Computed values

Formula  Space group  Case  Functional  Result
CsKSe  P42/mmc  -  HSE  wavenumber of the lowest-lying optical phonon at the Brillouin zone centre (negative if imaginary) 45.48 cm^-1
monoclinic Ti3Pb2O8  C2/m, #12  +1.5% (010) biaxial strain, out-of-plane dimension fixed  r²SCAN  strain energy per atom 3.212 meV/atom; average in-plane stress (tensile positive) 2.375 GPa
trigonal Ge3Si2C  P3m1, #156  biaxially strained by +1% in the (10-10) plane  r²SCAN  mean density of states in a window of roughly ±0.2 eV centred on E_F 0.064 states/eV per atom; strain energy per atom 2.424 meV/atom; average in-plane stress (tensile positive) 2.095 GPa
rhombohedral Cd4RbP2As  R-3m, #166  -  GGA-PBEsol  Voigt–Reuss–Hill shear modulus 22.43 GPa; polycrystalline Young's modulus (Hill) 57.26 GPa; c11 88.50 GPa; c12 36.58 GPa; c13 22.19 GPa; c33 58.14 GPa
rhombohedral Zn3La3SiGe2  R32, #155  -  r²SCAN  mean density of states in a window of roughly ±0.4 eV centred on E_F 0.584 states/eV per atom; maximum zone-centre vibrational frequency of the computational cell 321.9 cm^-1; alloy formation enthalpy from the P-6m2 parent compounds LaZnSi and LaZnGe -0.814 meV/atom
tetragonal NiTi2H2  I4/mmm, #139  -  r²SCAN  lattice constant a 2.956 angstrom; cell parameter along the c axis 10.99 angstrom; theoretical density 5.409 g/cm3; mean nearest-neighbour (NN) spacing 2.048 angstrom
rhombohedral GaAsTe2  R-3m, #166  -  WC  calculated band gap 0.00 eV
triclinic Sn2PtPdS8  P-1, #2  biaxially strained by +2.4% in the (100) plane  PBEsol+DMFT  max. long-lived d moment (PM state) 0.020 μB; largest instantaneous d-shell moment m_inst 0.988 μB
Au2ZnGa2  P-3m1  on the lattice of Pt2ZnGa2  r²SCAN  ρλ along the c-axis 11.04 10⁻¹⁶ Ω m²
tetragonal CuLa2LiO2S2  P-4m2, #115  -  GW (G0W0 from HSE06)  calculated band gap 3.53 eV
cubic AlNi4Lu  F-43m, #216  -  optB88-vdW  E_form -0.49 eV per atom
orthorhombic NiV5  Cmmm, #65  at p = 3 GPa  GGA-PBEsol  mean density of states in a window of roughly ±0.2 eV centred on E_F 1.190 states/eV per atom